Simulation summary

compound  symmetry  case  method  remark  ballistic conductance [G₀]  ballistic conductance per cross-sectional area [×10¹⁵ S/m²]  ratio to the bulk's ballistic conductance per area  ratio to the bulk's conductivity (at the same constant relaxation time)
OsSi  Pm-3m  free-standing 1.15 nm diameter [100] nanowire, 24 atoms per repeat, as Os12Si12, 300 K, current along the wire  RPBE on rescaled r2SCAN geometries  not checked against measurements; run without spin, though it may be magnetic  11.4  0.835  1.83  0.864